Simulation summary

YAsP₄ (P2₁/m), (101̄) surface plane, As (out of YAs) termination above Y (out of YAs) and 2 P, from the bulk band edges; hybrid DFT (HSE06); ionization potential (IP): 5.27 eV
La6NiGe2S14 (P3), (10-10) surface, ending in S over S and La, from the bulk band edges; hybrid DFT (HSE06); ionization potential (IP): 6.35 eV
tetragonal inverse spinel Mg₂SnO₄, (001) surface plane, half a plane of Mg termination above MgSnO₄, from the bulk band edges; hybrid DFT (HSE06); ionization potential (IP): 7.28 eV
Cu3(AsO4)2 (P-1), (100) surface, ending in half a plane of Cu over O, O, Cu, O and As, from the bulk band edges; hybrid DFT (HSE06); ionization potential (IP): 8.25 eV
RbCrO₃Cl (P2₁/c), (100) surface plane, Cl termination above CrO, from the bulk band edges; hybrid DFT (HSE06); ionization potential (IP): 8.72 eV
ZnGeAsP (I212121), (110) surface, ending in ZnGeAs2 over ZnGeP2, from the bulk band edges; hybrid DFT (HSE06); ionization potential (IP): 5.42 eV
malayaite (CaSnSiO₅), (112̄) surface plane, O termination above O and O, from the bulk band edges; DFT (r2SCAN); ionization potential (IP): 8.59 eV
half-Heusler ScRhTe, (111) surface plane, half a plane of Te termination above Sc, from the bulk band edges; DFT (r2SCAN); ionization potential (IP): 4.49 eV
CuMg₂InS₄ (I4̄2m), (110) surface plane, S termination above 2 Mg, from the bulk band edges; hybrid DFT (HSE06); ionization potential (IP): 6.14 eV
Sr₂Ca₃Sb₄ (P2₁/c), (100) surface plane, Sb termination above Sr, from the bulk band edges; r2SCAN+rVV10; ionization potential (IP): 4.65 eV
Ni(BF4)F (C2/c), (010) surface, ending in 2 F over B, from the bulk band edges; hybrid DFT (HSE06); ionization potential (IP): 9.75 eV
K₃OCl (Pnma), (100) surface plane, 2 K termination above Cl, from the bulk band edges; hybrid DFT (HSE06) (remark: The ionisation energy lies outside the usual range, so it may be wrong); ionization potential (IP): 2.03 eV
Ag₃MnSc₃S₈ (R3̄m), (011̄2) surface plane, S (out of AgMnScS₄) termination above S, from the bulk band edges; hybrid DFT (HSE06); ionization potential (IP): 6.17 eV
TiV₂O₄ (Fd3̄m), (100) surface plane, Ti termination above V₂O₄, from the bulk band edges; r2SCAN+U; ionization potential (IP): 3.52 eV
orthorhombic ZnSiN2 (Pna21), (100) surface, ending in N over ZnSi, N and N, from the bulk band edges; DFT (r2SCAN); ionization potential (IP): 6.41 eV
CuCdF₄ (I4/mcm), (100) surface plane, 2 F termination above CuCd, from the bulk band edges; DFT (r2SCAN); ionization potential (IP): 8.17 eV
YInO3 (Pnma), (001) surface, ending in O over 2 O and Y, from the bulk band edges; DFT (r2SCAN); ionization potential (IP): 5.79 eV
InGa₃N₄ (P4̄3m), (110) surface plane, N termination above 2 Ga, from the bulk band edges; hybrid DFT (HSE06); ionization potential (IP): 6.53 eV
stannite-type Cu₂FeSnSe₄, (110) surface plane, FeSnSe₂ termination above Se, from the bulk band edges; hybrid DFT (HSE06); ionization potential (IP): 5.77 eV
CaSn₂O₃ (Pnma), (010) surface plane, Sn termination above O, from the bulk band edges; hybrid DFT (HSE06); ionization potential (IP): 5.15 eV
GeO₂ (Pna2₁), (010) surface plane, O termination above Ge, O and O, from the bulk band edges; DFT (r2SCAN); ionization potential (IP): 9.76 eV
Mg₃Ta₂O₈ (C2/c), (001) surface plane, half a plane of Mg termination above 2 O, from the bulk band edges; DFT (r2SCAN); ionization potential (IP): 7.63 eV
Ba₂Ge₂Te₅ (Pna2₁), (010) surface plane, Te termination above Ge, Te, Ba, Ba and Te, from the bulk band edges; hybrid DFT (HSE06); ionization potential (IP): 5.03 eV
Ba₂Ge (Pnma), (100) surface plane, Ba termination above Ba, from the bulk band edges; DFT (r2SCAN); ionization potential (IP): 1.89 eV